We ran r2SCAN-D4//ωB97X-D3(BJ) on gaseous Ti(NEt2)⁺ (triplet, rearranged, cation of: (diethylamido)titanium) (remark: the singlet is spin-contaminated, so the true gap is probably about twice this) and found that its electronic energy of the singlet relative to the triplet is 0.44 eV.
We ran scalar-relativistic r2SCAN on an isolated pair of neutral Cd and Ta atoms (lowest electronic state found, head-on collision, by centre-of-mass energy) (remark: not checked against measurements; lacks spin-orbit coupling, which matters here) and found that its distance of closest approach (at 1 eV) is 2.252 Å, its distance of closest approach (at 3 eV) is 2.057 Å, its distance of closest approach (at 10 eV) is 1.781 Å, its distance of closest approach (at 30 eV) is 1.506 Å and its distance of closest approach (at 100 eV) is 1.214 Å.
When HCOOH/(2×1)-O/W(110) with half a monolayer of threefold-site O (coverage 0.88 per nm², intact) is calculated with r2SCAN+rVV10 (remark: not checked against measurements; at best metastable, as a reacted form is lower in r2SCAN+rVV10), the adsorption energy (negative if bound) is -1.31 eV.
When an ordered monolayer of the carboxylic acid C9H18O2 (R-COOH → RCOO* + ½ H2, R = octyl) on bare Cu(100) (3.94 molecules per nm², 1 per cell) is calculated with BEEF-vdW on rev-vdW-DF2 geometries (remark: this kind of calculation missed its lab check; such changes were mostly too negative), the change in work function on coating is -0.72 eV.
When interstitial Ag in 4H-SiC (P63mc) (net spin 1 μB at charge 0 and 0 μB at charge -1, in a metastable form at charge 0) is calculated with r2SCAN meta-GGA (remark: one charge is never the lowest (negative U); such values missed their lab check), the emission width at 0 K (electron capture at charge 0) is 0.37 eV and the emission width at 0 K (hole capture at charge -1) is 0.39 eV.
We ran r2SCAN meta-GGA on Co_Sn in rutile SnO2 (P4_2/mnm) (remark: this charge state isn't settled) and found that its distance from the Co atom to its nearest neighbour, O (charge -1) is 2.00 Å and its displacement of the Co atom from the lattice site (charge -1) is 0.00 Å.
When wurtzite AlN with Zn on 16.7% of the cation sites and Zr on 16.7% of the cation sites ((0001) film at +3% biaxial strain, one quasi-random Al32Zn8Zr8N48 cell, single domain) is calculated with DFT-LDA (remark: not checked against measurements), the elastic constant C11 is 283 GPa, the elastic constant C12 is 124 GPa, the elastic constant C13 is 123 GPa, the elastic constant C33 is 194 GPa and the elastic constant C44 is 104 GPa.
We ran ωB97M-V/SMD//B3LYP-D4 on the first transition state in the aqueous cleavage of the Si-N bond of Si(NH2)2F-NHSiH3 (a cluster model of silicon nitride) by F⁻ with NH4⁺ (3 further explicit waters, etchant at 1 mol/L, its parts already together, associative path; at this point: Si-F forms) and found that its Si-N Wiberg bond order (bond to the leaving group) is 0.76, its intrinsic atomic orbital charge on the central Si is 1.84 e, its intrinsic atomic orbital charge on the leaving N is -1.20 e and its Si-F Wiberg bond order (forming bond) is 0.12.
We ran RPBE on diffusion of the Ni self-interstitial along the metastable form of the coincidence interface of Si-terminated NiSi2(111) with N-terminated TiN(111) (matched at 7:12 surface cells, rotated by 10.9°, TiN strained by -2.8% and -2.8%) (remark: the same calculation in r2SCAN missed its lab check; an idealized interface; the defect's lowest form includes an antisite, and might come apart; the clean interface may be only metastable) and found that its segregation energy from the same defect in bulk NiSi2 (negative if bound) is -1.77 eV.
We ran PBE0-D3(BJ) on r2SCAN+rVV10 geometries on one Kr atom in hydrogenated amorphous SiCN with 21 atomic percent hydrogen (simulated as Si46N32C26H28) (at one cell's bottleneck, in a ring of 6 Si, 3 C and 3 N atoms, centred 1.18 Å from the nearest atom of the undisturbed glass, closest contact Kr to H 2.02 Å) (remark: not checked against measurements; the glass is a bond-switching model) and found that its barrier to permeation (highest point of the easiest path through the glass, relative to the free gas) is 5.50 eV and its barrier to diffusion (highest point of the easiest path through the glass, relative to the lowest site) is 5.66 eV.
We ran HSE06 + Boltzmann transport with a constant mean free path on hexagonal Hf5CuSb3 (P6_3/mcm) (r2SCAN structure) (remark: the same calculation in r2SCAN missed its lab check; so anisotropic that a polycrystal's value can lie far from the mean) and found that its apparent carrier density from the size of the mean Hall coefficient at 295 K is 1.35 ×10²² cm⁻³ and its Hall mobility at 295 K per nm of mean free path is 2.08 cm²/(V s).
When a Zn atom (neighbours O at 1.92, 1.96 and 2.06 Å; H at 1.63 Å; nearest metal Zn at 2.91 Å; 1.63 Å from the defect) at interstitial H (charge -1; as H on metal; nearest metals Zn at 1.6 Å, Zn at 1.8 Å, Zn at 2.3 Å, Zn at 3.1 Å and In at 3.3 Å) in amorphous indium zinc oxide with an atomic In:Zn ratio of 1:2 is calculated with LAK ΔSCF on r2SCAN geometries (remark: not checked against measurements; a learned potential made the glass; usually not the lowest form at this charge; includes a lasting rearrangement of the glass; without the cell's charged background, about 0.2 eV higher per unit of positive charge), the core-level Zn 2p binding-energy shift (relative to its element's mean in the defect-free film) is -0.11 eV.
We ran ωB97X-D3(BJ) on the pre-reactive complex for gas-phase ligand exchange between SiH2Cl2 and Al(C2H5)3 to form SiHCl2CH2CH3 and AlH(C2H5)2 (singlet) and found that its Al-H distance (bond that the reaction forms) is 3.73 Å and its Al-H Mayer bond order (bond that the reaction forms) is 0.00.
We ran HISS on near-interfacial oxygen vacancy in the Si2N2O/Si(001) system (2.8 Å into the amorphous Si2N2O from interface 2, at a site bonded to 2 Si) (remark: one site in one model; shallow levels aren't counted) and found that its stable charge with the Fermi level at the VBM of Si is 2 e and its stable charge with the Fermi level at the CBM of Si is 0.00 e.
We ran LAK on r2SCAN geometries on a Ga atom (bonded to 4 O; 3.67 Å from the defect) at an O vacancy (charge 0; the missing O was bonded to 2 In and 2 Zn; nearest metals In at 1.6 Å, Zn at 1.8 Å, Zn at 2.1 Å, In at 2.3 Å and Ga at 3.7 Å) in amorphous oxide with a metal composition of In:Ga:Zn = 5:1:6 (remark: such values missed their lab check; a learned potential made the glass) and found that its quadrupole coupling C_Q of ⁷¹Ga is 32.3 MHz.
When Ta on W's site beside a vacancy of S in free-standing monolayer 2H-WS2 is calculated with HSE06 hybrid DFT (remark: such sites, shapes and spins missed their lab check), the net spin moment (charge -1) is 0.0 μB, the distance from the Ta atom to its nearest neighbour, S (charge -1) is 2.42 Å and the Bader charge of the Ta atom (charge -1) is 1.71 e.
When OBO* dissociation to BO* + O* at the (111) surface of rhodium is calculated with rev-vdW-DF2 (remark: not checked against measurements), the reaction energy (each species adsorbed separately) is 0.48 eV.
When the gas-phase reaction CH3C(O)CHCCH2 → CH3CO + CH2CCH is calculated with rev-vdW-DF2//PBE0-D3(BJ) (remark: not checked against measurements), the reaction enthalpy at 298 K is 314.9 kJ/mol.
When SiH2I adspecies on the Si termination of CoSi2(111) is calculated with RPBE//rev-vdW-DF2 (remark: the same calculation in rev-vdW-DF2 missed its lab check), the formation energy (against SiH4(g), HI(g) and H2(g)) is -1.09 eV.
When the reactant complex of the gas-phase protolysis Rh(Me-amd)(CO)2 + HCOOH → Rh(HCOO)(CO)2 + HMe-amd (singlet; HMe-amd: N,N'-dimethylacetamidine, Me-amd: N,N'-dimethylacetamidinate) is calculated with ωB97X-D3(BJ), the H-N distance (bond that the reaction forms) is 1.74 Å and the H-N Mayer bond order (bond that the reaction forms) is 0.07.
We ran r2SCAN+rVV10//rev-vdW-DF2 on CC(CF3)O(a) → CF3CO(a) + C(a) on the iridium (111) surface (remark: the same calculation in rev-vdW-DF2 missed its lab check) and found that its activation barrier from the adsorbed reactant is 0.62 eV.
When a-Al2O3/a-In3GaZn2O8 interface with a nearby oxygen vacancy (1.2 Å into the amorphous Al2O3 from interface 1, at a site bonded to 3 Al) is calculated with TASK (remark: one site in one model; one charge is only metastable; not converged with the cell's size; a lower structure may be missing; the same calculation in HSE06 missed its lab check), the transition level above valence band of amorphous In3GaZn2O8 (+2/+1) is 4.49 eV and the transition level above valence band of amorphous In3GaZn2O8 (+2/0) is 3.36 eV.
When the gas-phase dissociation Me2S2 → CH3SS + CH3 (parent molecule: dimethyl disulfide) is calculated with r2SCAN-D4//ωB97X-D3(BJ) (remark: not checked against measurements), the bond dissociation energy at 0 K is 2.17 eV.
When an O atom (neighbours In at 2.10 Å (which has 5 O), In at 2.20 Å (6 O), In at 2.24 Å (6 O), In at 2.25 Å (6 O); 2.66 Å from the defect) at interstitial H (charge -1; as H on metal; nearest metals Zn at 1.7 Å, In at 2.3 Å, In at 2.4 Å, In at 2.5 Å and In at 3.0 Å) in amorphous oxide with a metal composition of In:Ga:Zn = 4:1:1 is calculated with r2SCAN meta-GGA (remark: not checked against measurements; a learned potential made the glass; usually not the lowest form at this charge; includes a lasting rearrangement of the glass; without the cell's charged background, about 0.2 eV higher per unit of positive charge; with the core hole its sign may differ), the initial-state O 1s binding-energy shift (relative to its element's mean in the defect-free film) is 0.29 eV and the initial-state O 1s binding-energy shift (relative to the same atom without the defect) is 0.88 eV.